DFT results

Crystal  Space group  Case  Method  Result
Ca$_{3}$SeSi$_{3}$  Cmmm  -  SevenNet-l3i5 (machine-learned potential)  max. Γ phonon freq. (computed cell) 587.0 cm^-1
Pt$_{2}$PdK$_{2}$Te$_{4}$  Fmmm  -  PBEsol  max. Γ phonon freq. (computed cell) 214.3 cm^-1
AgCuS$_{2}$C$_{2}$O$_{6}$F$_{6}$  R3  -  rVV10  max. Γ phonon freq. (computed cell) 1110 cm^-1
BaMnSO  P21/m  +1% biaxial strain in the (010) plane  PET-OMat-S (machine-learned potential)  max. Γ phonon freq. (computed cell) 589.7 cm^-1; energy relative to the unstrained structure 1.696 meV atom⁻¹; average in-plane stress (tensile positive) 1.235 GPa